clean Ru(0001) surface, N atom (bonded to 2 N, and to Ru of the surface) of intact adsorbed benzotriazole, surface coverage 0.99 nm⁻² / PBEsol ΔSCF on r²SCAN+rVV10 geometries (remark: not checked against measurements) / core-level N 1s binding-energy shift (relative to N bonded to 2 N in gaseous benzotriazole, after adding the adsorbate-free surface's work function): -1.65 eV